Calculations on monoclinic Ti2HfO6 (C2/m) with r2SCAN+rVV10 yield a volume of 12.2 Å³/atom.
With HSE06, we obtain for orthorhombic RbGeOF (Pna21) a formation energy of -1.95 eV/atom.
Calculations on RbOs(PO4)2 (C2/m) with r2SCAN yield a bulk modulus of 39 GPa.
Calculations on a (211)-oriented orthorhombic GaCu2Ca2 surface (Immm) with r2SCAN yield a work function of 3.22 eV.
Calculations on monoclinic MoTiHfO7 (P21/m) with r2SCAN+rVV10 yield a formation energy of -2.92 eV/atom.
With r2SCAN, we obtain for tetragonal BP (P42/mnm) a magnetic moment of 0.00 μB/atom.
With HSE06, we obtain for trigonal AgLiGeF6 (P-31c) a calculated least direct gap of 4.81 eV, a calculated band gap with spin-orbit coupling of 4.70 eV, a density of 4.11 g/cm³ and an energy above competing phases of -5 meV/atom.
Calculations on MgTa2F12 (R-3) with r2SCAN yield a magnetic moment of 0.00 μB/atom.